According to PET-OMAD-S (machine-learned potential), SnSi7C8 in P3m1 (remark: without LO-TO splitting) has a highest optical phonon frequency at Γ of 894 1/cm.